ordered Hf₀.₂₅Zr₀.₅Ti₀.₂₅O₂ [#121], neutral Hf_Zr defect, 24-atom supercell by HSE06 => calculated largest spacing between adjacent energy levels near the Fermi level 5.100 eV, calculated gap between the highest occupied and lowest unoccupied levels 5.100 eV
TaNbO₅ [#25], neutral Fᵢ defect, 28-atom supercell by PBE (remark: doubtful: the run may have ended in a false, metastable or unconverged electronic or spin state) => calculated largest spacing between adjacent energy levels near the Fermi level 2.245 eV, calculated gap between the highest occupied and lowest unoccupied levels 0.000 eV